Calculated properties

Task: estimate the DFT-PBE result for ε-FeSi (#198).
Answer: lowest q = 0 optical phonon frequency ν_opt (minus sign if imaginary) 207.8 cm⁻¹

Q: What does DFT (LDA) give for Al2NP (#164) (remark: doubtful: it includes the strain energy of another functional's geometry)?
A: The enthalpy of formation is -0.48 eV atom⁻¹.

Task: estimate the DFT-PBE result for PbSnSTe (#59).
Answer: lowest q = 0 optical phonon frequency ν_opt (minus sign if imaginary) -55.88 cm⁻¹

Task: estimate the PET-OMat-S (machine-learned potential) result for TaWN2 (#123).
Answer: volume 10.6 Å3/atom